First-principles data

When substitutional Lu on the Hf site in hafnium(IV) oxide (space group Pca2_1) (charge 0, spin 1/2, about C1 symmetry, nucleus: Hf with 7 O at 2.03 to 2.21 Å, 2.18 Å from the atom with the most spin) is calculated with HSE06 hybrid DFT (remark: a lower, rearranged state exists; the defect's images may have set the spin's place; the electron may be partly the host's own), the net spin on the atom (in its Voronoi cell) is -0.019 electrons, the net s spin on the atom (in its PAW sphere) is -0.001 electrons, the net p spin on the atom (in its PAW sphere) is -0.001 electrons and the net d spin on the atom (in its PAW sphere) is -0.019 electrons.